First-principles data

| compound | system | functional | remark | quadrupole coupling C_Q of ⁷¹Ga [MHz] |
|---|---|---|---|---|
| amorphous InGaZnO4 of low density (5.24 g/cm³) | Ga atom (bonded to 4 O; 3.69 Å from the defect) at an O vacancy (charge 0; the missing O was bonded to 1 In and 2 Zn; nearest metals In at 1.7 Å, Zn at 1.7 Å, Zn at 2.9 Å, Ga at 3.1 Å and Ga at 3.3 Å) | LAK on r2SCAN geometries | such values missed their lab check; a learned potential made the glass | 19.2 |